Simulation summary

compound	space group	method	result
Y2CuP2O	C2/m, #12	DFT-r2SCAN	average net Bader charge per Y atom 1.97 e; average net Bader charge per Cu atom 0.08 e; average net Bader charge per P atom -1.29 e; average net Bader charge per O atom -1.44 e
Fr2AgIrF6	Fm-3m, #225	DFT-r2SCAN	average net Bader charge per Fr atom 0.95 e; average net Bader charge per Ag atom 0.84 e; average net Bader charge per Ir atom 1.67 e; average net Bader charge per F atom -0.73 e
KBeGaBr4	P21/m	r2SCAN+rVV10	average net Bader charge per K atom 0.85 e; average net Bader charge per Be atom 1.68 e; average net Bader charge per Ga atom 0.71 e; average net Bader charge per Br atom -0.81 e
Y6AlSb2	P-62m	r2SCAN+rVV10	average net Bader charge per Y atom 1.20 e; average net Bader charge per Al atom -2.72 e; average net Bader charge per Sb atom -2.24 e
CaSnS3	P2_1/c, #14	r2SCAN+rVV10	average net Bader charge per Ca atom 1.56 e; average net Bader charge per Sn atom 1.60 e; average net Bader charge per S atom -1.06 e
Sr2HgUS5	Cmc2_1, #36	r2SCAN+rVV10	average net Bader charge per Sr atom 1.56 e; average net Bader charge per Hg atom 0.48 e; average net Bader charge per U atom 2.09 e; average net Bader charge per S atom -1.14 e
YSc3Zn8	P3m1	DFT-r2SCAN	average net Bader charge per Y atom 1.49 e; average net Bader charge per Sc atom 1.43 e; average net Bader charge per Zn atom -0.72 e
Rh14IrPt	Amm2	DFT-r2SCAN	average net Bader charge per Rh atom 0.03 e; average net Bader charge per Ir atom -0.12 e; average net Bader charge per Pt atom -0.29 e
SrIn4	I4/mmm, #139	DFT-r2SCAN	average net Bader charge per Sr atom 1.42 e; average net Bader charge per In atom -0.36 e
IrAs3O9	P-1	DFT-r2SCAN	average net Bader charge per Ir atom 1.61 e; average net Bader charge per As atom 2.80 e; average net Bader charge per O atom -1.11 e
Fe4Pd3Pt	Pmma, #51	DFT-r2SCAN	average net Bader charge per Fe atom 0.63 e; average net Bader charge per Pd atom -0.53 e; average net Bader charge per Pt atom -0.95 e
RhPdAuBi	F-43m	DFT-r2SCAN	average net Bader charge per Rh atom -0.19 e; average net Bader charge per Pd atom -0.14 e; average net Bader charge per Au atom -0.32 e; average net Bader charge per Bi atom 0.65 e
PbH2F6	C2/c, #15	r2SCAN+rVV10	average net Bader charge per Pb atom 2.52 e; average net Bader charge per H atom 0.76 e; average net Bader charge per F atom -0.67 e
Y2HfO5	P2_1/c, #14	DFT-r2SCAN	average net Bader charge per Y atom 2.24 e; average net Bader charge per Hf atom 2.62 e; average net Bader charge per O atom -1.42 e
BaPdPtSn2	P4/nmm, #129	DFT-r2SCAN	average net Bader charge per Ba atom 1.30 e; average net Bader charge per Pd atom -0.72 e; average net Bader charge per Pt atom -1.35 e; average net Bader charge per Sn atom 0.39 e
C8H16N2O6Zn	P2_1/c, #14	r2SCAN+rVV10	average net Bader charge per N atom -1.08 e; average net Bader charge per H atom 0.20 e; average net Bader charge per Zn atom 1.37 e; average net Bader charge per C atom 0.66 e; average net Bader charge per O atom -1.27 e
Hf5Mn4In	P4/mmm, #123	DFT-r2SCAN	average net Bader charge per Hf atom 1.00 e; average net Bader charge per Mn atom -1.04 e; average net Bader charge per In atom -0.85 e
Ba4CoI2O12	R-3m	DFT-r2SCAN	average net Bader charge per Ba atom 1.63 e; average net Bader charge per Co atom 1.45 e; average net Bader charge per I atom 3.56 e; average net Bader charge per O atom -1.26 e
Sc4N	C2/c, #15	DFT-r2SCAN	average net Bader charge per Sc atom 0.55 e; average net Bader charge per N atom -2.21 e
NH4Be(NH3)F3·NH3	P2_12_12_1, #19	r2SCAN+rVV10	average net Bader charge per Be atom 1.77 e; average net Bader charge per N atom -1.25 e; average net Bader charge per H atom 0.46 e; average net Bader charge per F atom -0.88 e
YZrBi	P4/nmm, #129	r2SCAN+rVV10	average net Bader charge per Y atom 1.45 e; average net Bader charge per Zr atom 0.50 e; average net Bader charge per Bi atom -1.95 e
C12H24CdCl6N4O2	P-1, #2	r2SCAN+rVV10	average net Bader charge per N atom -1.25 e; average net Bader charge per H atom 0.34 e; average net Bader charge per Cd atom 1.21 e; average net Bader charge per C atom 0.21 e; average net Bader charge per O atom -1.22 e; average net Bader charge per Cl atom -0.73 e
BaPt2Sn2	C2/m, #12	DFT-r2SCAN	average net Bader charge per Ba atom 1.36 e; average net Bader charge per Pt atom -1.05 e; average net Bader charge per Sn atom 0.37 e
K2H2Po	C2/c, #15	r2SCAN+rVV10	average net Bader charge per K atom 0.77 e; average net Bader charge per H atom -0.04 e; average net Bader charge per Po atom -1.47 e
cubic double perovskite La2CoFeO6	-	r2SCAN+U	average net Bader charge per La atom 2.17 e; average net Bader charge per Co atom 1.51 e; average net Bader charge per Fe atom 1.92 e; average net Bader charge per O atom -1.29 e
LiMgAsO4	Pnma, #62	DFT-r2SCAN	average net Bader charge per Li atom 0.91 e; average net Bader charge per Mg atom 1.77 e; average net Bader charge per As atom 2.79 e; average net Bader charge per O atom -1.37 e
Ca2Pd3Ga2	C2/m, #12	DFT-r2SCAN	average net Bader charge per Ca atom 1.38 e; average net Bader charge per Pd atom -0.90 e; average net Bader charge per Ga atom -0.03 e
Ca2SnGe2	P4/mbm	DFT-r2SCAN	average net Bader charge per Ca atom 1.37 e; average net Bader charge per Sn atom -0.45 e; average net Bader charge per Ge atom -1.14 e
FeCoAlGe	F-43m, #216	DFT-r2SCAN	average net Bader charge per Fe atom -0.83 e; average net Bader charge per Co atom -1.01 e; average net Bader charge per Al atom 2.06 e; average net Bader charge per Ge atom -0.23 e
La2Cu3Zn5	Ibam	DFT-r2SCAN	average net Bader charge per La atom 1.43 e; average net Bader charge per Cu atom -0.51 e; average net Bader charge per Zn atom -0.27 e
SrMg2Ga4Al	R-3m, #166	DFT-r2SCAN	average net Bader charge per Sr atom 1.35 e; average net Bader charge per Mg atom 1.45 e; average net Bader charge per Ga atom -1.20 e; average net Bader charge per Al atom 0.55 e
Na3LiNp2Te6	C2/m, #12	r2SCAN+rVV10	average net Bader charge per Na atom 0.85 e; average net Bader charge per Li atom 0.91 e; average net Bader charge per Np atom 1.68 e; average net Bader charge per Te atom -1.14 e